{"formula": "the reaction Ru(C6H6)(chd)* → Ru(cyclo[CCHCHCHCHCH])(chd)* + H* on Ru(10-15) precovered with 5.9 O per nm²", "case": "1.69 nm² cell, chd: 1,3-cyclohexadiene", "xc": "harmonic transition-state theory on RPBE//rev-vdW-DF2", "remark": "the layer rearranges into a higher form than its reference, and a lower one may exist; the search may have missed a lower arrangement of the layer; may be too fast, as any rise to the separated fragments isn't counted", "log10 of the unblocked reaction probability per gas-surface encounter at 300 °C (no blocking by the layer)": -9.5}
{"formula": "HCHO* → CH2* + O* on Mo(110) already carrying 1.8 × 10¹⁴ CH2CHCHCH2/cm²", "case": "in-plane cell area 1.12 nm²", "xc": "harmonic transition-state theory on optB88-vdW//rev-vdW-DF2", "remark": "the same calculation in rev-vdW-DF2 missed its lab check on clean surfaces' barriers; the layer has a lower arrangement that the search missed; any barrier to entering the layer is left out", "log10 of the unblocked reaction probability per gas-surface encounter at 300 °C (no blocking by the layer)": 0.0}